Computed values

rVV10 gives a neutral Te vacancy (site 10 of 10) in Ta4WTe10 [Cm] (45-atom cell, from the pure elements) a formation enthalpy of 2.2 eV.